First-principles data

According to PBEsol, Ba4ScSbTa2O12 (P4/mmm) (ε_[110] = -1%, uniaxial) has a mean strain normal to the load axis of 0.226 %.